First-principles data

CdGeSe3 [R3m], isolated sheet, 2 layers / rVV10 (remark: doubtful) / cleaving energy: 0.6 J m⁻²
TiSSe [P3m1], isolated sheet, 2 layers / LDA / cleaving energy: 0.4 J m⁻²
Cu2STe [P4mm], isolated sheet, 3 layers / PBE+D3 / cleaving energy: 0.8 J m⁻²
lead(II) oxide [P4/nmm], isolated sheet, 2 layers / rVV10 / cleaving energy: 0.5 J m⁻²
SnPtS2Se2 [P2/m], isolated sheet, 1 layer / PBE+D3(BJ) / cleaving energy: 0.4 J m⁻²
Zn3CdCl8 (zinc cadmium chloride) [R-3m], isolated sheet, 2 layers / r2SCAN+D3(BJ) / cleaving energy: 0.2 J m⁻²
1T-hafnium diselenide, isolated sheet, 1 layer / PBE+D3(BJ) / cleaving energy: 0.4 J m⁻²
niobium diselenide [P63/mmc], isolated sheet, 1 layer / PBE+D3(BJ) / cleaving energy: 0.7 J m⁻²
In2O2ClBr [Pmm2], isolated sheet, 2 layers / PET-MAD-S 1.6+D3(BJ) (machine-learned potential) / cleaving energy: 0.2 J m⁻²
platinum disulfide [P-3m1], isolated sheet, 3 layers / PBE+D3(BJ) / cleaving energy: 0.6 J m⁻²
W2SSe3 [C2/m], isolated sheet, 2 layers / PET-MAD-S 1.6+D3(BJ) (machine-learned potential) / cleaving energy: 0.5 J m⁻²
NbWTe4 (niobium tungsten telluride) [Pmn21], isolated sheet, 4 layers / PBE+D3(BJ) / cleaving energy: 0.7 J m⁻²
paraguanajuatite (bismuth(III) selenide), isolated sheet, 3 layers / PBE+D3(BJ) / cleaving energy: 0.4 J m⁻²
3R-WS2 [R3m], sheet, 3 layers / PET-OMat-S+D3(BJ) (machine-learned potential) / cleaving energy: 0.5 J m⁻²
cadmium chloride [R-3m], isolated sheet, 2 layers / PBE+D3(BJ) / cleaving energy: 0.2 J m⁻²
bulk Janus 3R-MoSSe, isolated sheet, 4 layers / LDA / cleaving energy: 0.4 J m⁻²